crystal; space group; system; theory; remark; result
hydroxylated monoclinic HfO₂(-111) with terminal and bridging OH densities of 2.3 and 2.3 nm⁻² respectively; -; band of the skeletal bend at Si bonded to C, two Cl and two O (one mode per cell) at the reacting site after the step O-H* + Si(nPr)Cl3 → O-Si(nPr)Cl2* + HCl, 1.3 nm² cell; r²SCAN+rVV10; "such values missed their lab check in r2SCAN+rVV10; the product may have lower forms"; "harmonic frequency ω 415 cm⁻¹; ω_harm (D in place of H) 397 cm⁻¹"
reaction O₃* → O₂* + O* on Rh(211) precovered with 1.7 hfac per nm²; -; 1.78 nm² cell, hfac: hexafluoroacetylacetonate; harmonic transition-state theory on rev-vdW-DF2; "this method missed its lab check on clean surfaces' barriers; the layer has a lower arrangement that the search missed; the search may have missed a lower arrangement of the layer"; "base-10 logarithm of the per-site reverse rate constant in s⁻¹ at 300 °C and unit coverages -9.2; log10 of the reactive sticking coefficient at 300 °C, neglecting site blocking by the layer 0.0"
am-Ga₂O₃; -; "O atom (bonded to 3 Ga; 3.09 Å from the defect) at interstitial H (charge -1; as a hydroxyl; nearest metals Ga at 2.4 Å, Ga at 2.5 Å, Ga at 2.6 Å, Ga at 2.6 Å and Ga at 2.9 Å)"; r²SCAN; "not checked against measurements; a learned potential made the glass; metals trap two of the electrons; includes a lasting rearrangement of the glass; without the cell's charged background, about 0.2 eV higher per unit of positive charge; with the core hole its sign may differ"; "O 1s XPS binding energy shift (initial-state approximation) referenced to the mean of all O sites in the defect-free film -0.60 eV; initial-state O 1s core-level shift (CLS) from the same atom's binding energy in the pristine structure 0.14 eV"
pristine Ir(111) slab; -; "band of the umbrella of CH3 bonded to N (mixed with the antisymmetric deformation of CH3 bonded to N; 7 modes per cell) at the reacting site after the step Ti(NMe2)4 → Ti(NMe2)3* + NMe2*, 1.0 nm² cell"; r²SCAN+rVV10; the product may have lower forms; portion of the band attributable to the stated motion 77 %
gaseous Hf(NCO)3; -; name: tris(isocyanato)hafnium; binary-encounter-Bethe (BEB) theory on G0W0 levels//ωB97X-D3(BJ); not checked against measurements; "total electron ionization cross section at 50 eV 16.1 Å²; total electron ionization cross section at 70 eV 17.7 Å²; total electron ionization cross section at 100 eV 17.9 Å²; total electron ionization cross section at 200 eV 15.0 Å²; total electron ionization cross section at 500 eV 9.23 Å²; total electron ionization cross section at 1000 eV 5.71 Å²"
gas-phase dissociation Cu(Me-amd)2⁺ → Cu(Me-amd)⁺ + Me-amd; -; Me-amd: N,N'-dimethylacetamidinato; ωB97M-V//ωB97X-D3(BJ); "not checked against measurements; a ground state's spin is unsure"; dissociation energy D_0 2.77 eV
amorphous oxide of In and Zn in the atomic ratio 5:1; -; "In atom (bonded to 6 O; to 5 O without the defect; 3.50 Å from the defect) at interstitial H (charge -1; as a hydroxyl; nearest metals Zn at 2.2 Å, In at 2.4 Å, In at 2.5 Å, In at 2.7 Å and In at 3.1 Å)"; LAK on r²SCAN geometries; "such values missed their lab check, which had only other elements; a learned potential made the glass; the structure isn't a minimum in HSE06; it may ionize in a larger cell; metals trap two of the electrons, and in HSE06 such forms are almost never as stable as charge +1; includes a lasting rearrangement of the glass"; quadrupole coupling constant C_Q of ¹¹⁵In -249 MHz
amorphous In-Zn oxide (In:Zn = 1:3); -; In atom (bonded to 5 O at 2.09 to 2.24 Å), defect-free, quenched sample 7; r²SCAN with semicore states; "such values missed their lab check, which had only other elements; a learned potential made the glass"; quadrupole coupling constant C_Q of ¹¹⁵In 395 MHz
amorphous 1:1:2 indium-gallium-zinc oxide; -; "O atom (neighbours Zn at 1.88 Å (which has 3 O), Zn at 1.88 Å (3 O), Zn at 1.99 Å (3 O), In at 2.28 Å (5 O); 2.93 Å from the defect) at an O vacancy holding one H (charge +1; as H on metal; the missing O was bonded to 1 Ga and 2 Zn; nearest metals Ga at 1.9 Å, Zn at 1.9 Å, Zn at 2.5 Å, Ga at 3.3 Å and Zn at 3.4 Å)"; r²SCAN ΔSCF; "not checked against measurements; a learned potential made the glass; without the cell's charged background, about 0.2 eV higher per unit of positive charge"; O 1s core-level binding energy shift relative to the O average in the defect-free film 0.74 eV
amorphous In-Ga-Zn oxide (In:Ga:Zn = 2:1:3); -; "Zn atom (bonded to 4 O; 3.34 Å from the defect) at interstitial H (charge -1; as H on metal; nearest metals Zn at 1.7 Å, In at 1.8 Å, Zn at 2.7 Å, Zn at 2.8 Å and Zn at 3.0 Å)"; r²SCAN; "such values missed their lab check; a learned potential made the glass; usually not the lowest form at this charge; includes a lasting rearrangement of the glass"; "electric quadrupole interaction constant C_Q(⁶⁷Zn) -19.1 MHz; EFG asymmetry parameter η 0.47"
amorphous oxide of Ga and Zn in the atomic ratio 1:5; -; O atom (bonded to 2 Ga and 1 Zn at 1.85 to 1.97 Å), defect-free, quenched sample 5; LAK on r²SCAN geometries; "such values missed their lab check; a learned potential made the glass"; C_Q(¹⁷O) 5.11 MHz
zinc blende AlN with Be on 18.8% of the cation sites and compensating vacancies on 6.25% of the N sites; -; stress-free, one quasi-random Al39Be9N45 cell; HSE06 on r²SCAN+rVV10 geometries; not checked against measurements; "VBM position with the wurtzite VBM as zero, anion-aligned 0.15 eV; conduction band minimum relative to that of the wurtzite phase, anion-aligned -0.39 eV"
one Ar atom on free-standing monolayer 1H-MoS2 with a vacancy of one Mo and three of its S neighbours (cut from the upper face); -; -; RPBE-D3(0) on r²SCAN+rVV10 geometries; "r2SCAN+rVV10 missed its lab check on the few such cases measured; the defect has reconstructed, with an atom moved to another site"; "ΔE_ads for physisorption on the top side, negative when bound -0.101 eV; energy in the potential well inside the pore with respect to the isolated gas species -0.125 eV; adsorption energy (in its physisorption well on the way out below, negative if bound) -0.135 eV"
HfF₄ (100) surface; -; ligand transfer F* + Sn(acac)2 → acac* + SnF(acac), which hands acac to a top Hf atom (originally bonded to 6 F), 1.52 nm² cell; r²SCAN+rVV10; not checked against measurements; "energy of the lowest-energy bound state located relative to the separated reactants -3.17 eV; reaction energy from the deepest bound state found to the separated products 1.80 eV"
a-SiO₂ surface at a coverage of 4.1 OH/nm²; -; "band of the twist of CH2 bonded to C and Si (mixed with the rock of CH3 bonded to C; one mode per cell) at the reacting site before the step O-H* + O-Si(nPr)Cl2* → (O)2Si(nPr)Cl* + HCl (earlier: Si(nPr)Cl3 binds at O-H and loses Cl as HCl), 1.5 nm² cell"; r²SCAN+rVV10; "not checked against measurements; one small patch, and a learned potential made the glass"; IR intensity per cell with the field normal to the surface 0.5 km/mol
cluster of 6 tin atoms on the molybdenum (110) surface with half a monolayer of oxygen ordered (2×1) in threefold hollow sites; -; unreacted with the surface; r²SCAN+rVV10; "this method missed its lab check; a larger cell may hold a lower, longer shape; rests on an intact structure that is metastable against reacting with the surface"; relative energy of the upright or heaped isomer with respect to the flat-lying isomer 0.56 eV
second transition state of water attack on the SiO₂ model cluster Si(OH)₂F-OSi(OH)₃ in aqueous solution (Si–O cleavage pathway); -; "no further explicit waters, etchant at 1 mol/L, associative path; at this point: Si-O breaks and H transfer"; ωB97M-V/SMD//B3LYP-D4; -; "Wiberg bond index (WBI) for the Si-O bond to the departing group 0.12; IAO charge on the central Si atom 2.00 e; IAO charge on the leaving O -1.11 e"
molybdenum hemicarbide; #60; V_C–S complex, S next to 6 Mo; r²SCAN; -; "shortest S-Mo interatomic distance 2.26 Å; off-centre distance of sulfur from the closest ideal carbon site (vacated) 0.03 Å"
clean MgO(100) surface; -; ordered monolayer of the alcohol C10H5F17O (R-OH → RO* + H*, R = 1H,1H,2H,2H-perfluorodecyl, H* on a surface anion), 3.25 molecules per nm², 2 per cell; rev-vdW-DF2; "not checked against measurements; protons moved, so the layer isn't quite the equation's product"; "reaction energy per molecule relative to the uncoated surface and gas-phase molecules (negative = favorable) -1.50 eV; energy change per unit area on reaction of the gas with the uncoated surface (negative if energy is released) -4.9 eV/nm²"
clean GaAs(110); -; Cl atom (bonded to Ga of the surface) of reacted Cl2 (split into Cl (on As) and Cl (on Ga)), coverage 0.74 per nm²; HSE06 ΔSCF on r²SCAN+rVV10 geometries; "its lab check passed, but had no case like this; other products may be lower"; Cl 2p3/2 binding energy (referenced to the vacuum level of the adsorbate-free surface, calibrated to one measured line) 202.84 eV
clean TiN(100); -; "surface Ti atom (bonded to 5 N, and to 2 C of the adsorbate; 0.3 Å above the adsorbate-free surface's top heavy atom) beside intact adsorbed RuCpEt(CO)2, coverage 0.86 per nm²"; r²SCAN ΔSCF on r²SCAN+rVV10 geometries; its lab check passed, but had no case like this; "XPS chemical shift of Ti 2p3/2 from the substrate component 0.18 eV; ΔBE_initial(Ti 2p3/2) vs. substrate peak 0.16 eV; ΔBE_final(Ti 2p3/2) vs. substrate peak 0.02 eV"
TaC; Fm-3m; Be migration by the vacancy mechanism, on Ta's site, paired with a vacancy of Ta; optB86b-vdW on r²SCAN geometries; "not checked against measurements; the lowest pair isn't fully relaxed; activation energies built on it missed their lab check"; "E_m (3D) 4.17 eV; highest transition-state energy among the impurity hops, referenced to the ground-state impurity–vacancy complex 4.17 eV"
monoclinic zirconium oxide; #14; S at the O position, charge -1, spin 1/2, on the O site with 3 Zr at a mean 2.09 Å, about C1 symmetry, nucleus: Zr with 7 O at 2.03 to 2.32 Å, 4.0 Å from the atom with the most spin; DD-PBE0 on HSE06 geometries; -; integrated spin magnetization in the atom's Voronoi volume 0.027 electrons
Ge; Fd-3m; ordered alloy with In on 1 of 16 Ge sites, neutral Ge15In cell of symmetry F-43m, in shear on (111) along [11-2], other stresses relaxed; RPBE; -; "shear component of the Cauchy stress at an imposed shear strain of 21% 4.14 GPa; shear component of the Cauchy stress at an imposed shear strain of 24.5% 4.31 GPa; shear component of the Cauchy stress at an imposed shear strain of 28% 4.23 GPa; shear component of the Cauchy stress at an imposed shear strain of 31.5% 4.13 GPa"